Calculated properties

Within DFT-PBEsol, a neutral P vacancy in FePI in Pmn21 (24-atom cell, from the pure elements) is found to have a formation enthalpy of 2.9 eV.
A neutral Al-on-Eu antisite in EuAl2 in Fd-3m (24-atom cell, Al-rich) was studied in SevenNet-l3i5 (machine-learned potential), where its formation enthalpy equals 0.4 eV.
Within PET-OMat-S (machine-learned potential), a neutral Va_Hg center (site 1 of 2) in monoclinic ordered Mg0.4Hg0.4Zn0.2Te in Cm (30-atom cell, from the pure elements) is found to have a formation enthalpy of 1.8 eV.
A neutral H_i center in hexagonal ZrMoN2 in P-6m2 (32-atom cell, from the pure elements) was studied in LAK (remark: doubtful: it includes the strain energy of another functional's geometry), where its formation enthalpy equals 0.5 eV.
A neutral B_i center in monoclinic Na2Au2PbGe in Cm (24-atom cell, from the pure elements) was studied in PET-OMAD-S (machine-learned potential), where its formation enthalpy equals 2.0 eV.
A neutral Va_Si center (next to 3 Mo, 5 Si and 2 W) in monoclinic ordered W0.5Mo0.5Si2 in P21/m (24-atom cell, from the pure elements) was studied in DFT-PBEsol, where its formation enthalpy equals 3.2 eV.
A neutral Ga_P center (site 2 of 2) in tetragonal ordered GaP0.75As0.25 in P-4m2 (32-atom cell, from the pure elements) was studied in DFT-PBE (remark: doubtful), where its formation enthalpy equals 2.2 eV.
A neutral Si interstitial in diamond cubic Si in Fd-3m (54-atom cell, from the pure elements) was studied in spline MEAM (force field), where its formation enthalpy equals 3.1 eV.
Within MACE-MPA-0 (machine-learned potential), a neutral As_P center in rhombohedral ordered AlP0.25As0.25Sb0.5 in R3m (32-atom cell, from the pure elements) is found to have a formation enthalpy of 0.1 eV.
A neutral Lu_Y center (site 1 of 2) in trigonal La2Y2Lu2O9 in P3m1 (45-atom cell, from the pure elements) was studied in DFT (r2SCAN), where its formation enthalpy equals 0.2 eV.
Within PBE+D3(BJ), a neutral Cd_i center in rhombohedral ordered Cd0.5Hg0.5S0.5Te0.5 in R3m (28-atom cell, from the pure elements) (remark: doubtful: it includes the strain energy of another functional's geometry) is found to have a formation enthalpy of 0.9 eV.
Within DFT (LDA), a neutral Va_Cu center in rhombohedral copper gallium sulfide (CuGaS2) in R-3m (28-atom cell, from the pure elements) (remark: doubtful: it includes the strain energy of another functional's geometry) is found to have a formation enthalpy of 0.1 eV.
A neutral In vacancy (site 3 of 6) in In6As5Sb in Pm (24-atom cell, from the pure elements) was studied in DFT (r2SCAN) (remark: doubtful), where its formation enthalpy equals 3.7 eV.
Within rev-vdW-DF2, a neutral Va_In center (site 1 of 4) in orthorhombic ordered InTe0.5Se0.5 in Pmn21 (32-atom cell, from the pure elements) (remark: doubtful) is found to have a formation enthalpy of 1.7 eV.
A neutral Va_S center in antifluorite sodium sulfide (48-atom cell, S-rich) was studied in SevenNet-l3i5 (machine-learned potential), where its formation enthalpy equals 2.8 eV.
Within DFT-PBEsol, a neutral Va_O center (next to 1 Si) in orthorhombic ordered Sn0.75Si0.25O2 in Immm (36-atom cell, from the pure elements) is found to have a formation enthalpy of 3.9 eV.
Within DFT-PBEsol, a neutral Zr_Al center in Zr2AlC MAX phase (32-atom cell, from the pure elements) is found to have a formation enthalpy of 0.9 eV.
A neutral B vacancy in cristobalite-type BPO4 in I-4 (48-atom cell, from the pure elements) was studied in PBE+D3 (remark: doubtful: it includes the strain energy of another functional's geometry), where its formation enthalpy equals 10.7 eV.
Within DFT-PBE, a neutral Va_Hf center in tetragonal CuHf2Sb3 in P-4m2 (24-atom cell, from the pure elements) is found to have a formation enthalpy of 2.3 eV.
A neutral As_P center (site 1 of 4) in monoclinic ordered In0.8Ga0.2P0.8As0.2 in Cm (30-atom cell, from the pure elements) was studied in DFT-PBE, where its formation enthalpy equals 0.1 eV.
A neutral Va_P center (site 1 of 7) in monoclinic GaAl6P7 in Cm (42-atom cell, from the pure elements) was studied in PET-OMat-S (machine-learned potential), where its formation enthalpy equals 3.8 eV.
Within MACE-MPA-0 (machine-learned potential), a neutral Va_Al center (next to 1 As and 3 P) in rhombohedral ordered AlP0.5As0.5 in R3m (52-atom cell, from the pure elements) is found to have a formation enthalpy of 3.6 eV.
Within DFT-PBEsol, a neutral Va_As center in indium arsenide (InAs) (32-atom cell, In-rich) is found to have a formation enthalpy of 2.2 eV.
A neutral O interstitial in Sc2InN3 in I4/mmm (30-atom cell, from the pure elements) was studied in SevenNet-0+D3(BJ) (machine-learned potential), where its formation enthalpy equals 0.8 eV.